Computed values

We ran r2SCAN on YAu$_2$Sn [No. 194] and found that its mean Y Bader volume is 15.6 Å³, its mean Au Bader volume is 24.8 Å³ and its mean Sn Bader volume is 23.4 Å³.

We ran r2SCAN on Y$_2$Co$_3$Ru$_3$B$_4$ [No. 10] and found that its Fermi-level density of states is 0.45 per eV per atom.